Simulation summary

* reaction NiCp(NO)* → Ni(NO)* + (Cp)* on Ni-terminated δ-Ni2Si(100) (axes b < a < c) precovered with 2.9 N(CH3)2 per nm², 1.05 nm² cell: rev-vdW-DF2 (remark: the barrier may be too high, as the path starts above the reactants' lowest state; the layer rearranges into a higher form than its reference, and a lower one may exist; a lower path, on which other bonds change too, may exist) Ni-C distance in the transition state (breaking bond) 3.02 Å, magnitude of the transition state's imaginary frequency (rigid slab) 164 cm-1, net Bader charge on the adsorbate in the transition state -0.59 e, zero-point correction to the forward barrier -0.02 eV
* reaction of adsorbed Ni(C2H5)Cl with adsorbed H to form adsorbed NiCl and adsorbed C2H6 on the Al-terminated (10-11) facet of Ni2Al3: rev-vdW-DF2 (remark: the saddle is only one stage's, and another may be higher; DFT didn't follow the whole path) Ni-C distance in the transition state (breaking bond) 2.04 Å, C-H distance in the transition state (forming bond) 1.73 Å, magnitude of the transition state's imaginary frequency (rigid slab) 746 cm-1, net Bader charge on the adsorbate in the transition state -2.36 e, zero-point correction to the forward barrier 0.02 eV